Simulation summary

[DFT (r2SCAN)] amorphous InGaZnO4, Ga atom (neighbours O at 1.82, 1.86 and 1.87 Å; H at 1.60 Å; nearest metal Ga at 3.14 Å; 1.6 Å from the defect) at an O vacancy holding two H (charge 0; as two H on metals; the missing O was bonded to 1 In, 1 Ga and 1 Zn; nearest metals Ga at 1.8 Å, Zn at 2.2 Å, In at 2.3 Å, Zn at 2.8 Å and Ga at 3.6 Å) (remark: not checked against measurements; a learned potential made the glass; includes a lasting rearrangement of the glass; with the core hole its sign may differ): initial-state gallium 1s core-electron binding energy minus its mean value in the film without defects = 0.41 eV, Ga 1s binding energy shift in the initial-state approximation, relative to the same atom without the defect = 0.33 eV